Formula  Symmetry  System  Method  Remark  Result
Sc$_2$O  P$\bar{3}$m1  -  DFT (LDA)  -  density of states within about 0.2 eV of the Fermi energy 0.972 states/eV per atom; mean magnitude of the group velocity on the Fermi surface 2.340 10⁵ m/s
YNi2In  P63/mmc  (10-10) surface, 3.8 Å film  DFT-HSE06  -  density of states within about 0.2 eV of the Fermi energy 0.517 states/eV per atom
SnTaTi$_2$  P4/mmm  (1 1 0) facet, 4.8 Å thick film  mBEEF  -  density of states within about 0.2 eV of the Fermi energy 1.444 states/eV per atom
MnTa$_3$  P4/mmm  (1 1 0) facet, 4.4 Å thick film  BEEF-vdW  -  density of states within about 0.2 eV of the Fermi energy 1.131 states/eV per atom
Ni$_3$Pt$_4$Ta$_2$  C2/m  (0 0 1) facet, 22.6 Å thick film  DFT-HSE06  -  density of states within about 0.2 eV of the Fermi energy 0.456 states/eV per atom
BaPt4Al4  -  (101) film, about 8 Å thick (on the ordered crystal's own axes), with Zn for the outermost Al  HISS+SOC  doubtful  density of states within about 0.2 eV of the Fermi energy 0.408 states/eV per atom
La4GeSb  -  (001) film, about 9 Å thick (on the ordered crystal's own axes), with P for the outermost Sb  DFT (LDA)  doubtful  density of states within about 0.2 eV of the Fermi energy 1.542 states/eV per atom
Al$_2$IrHf  Cmcm  (0 1 0) facet, 4.8 Å thick film  DFT-r2SCAN  -  density of states within about 0.2 eV of the Fermi energy 0.903 states/eV per atom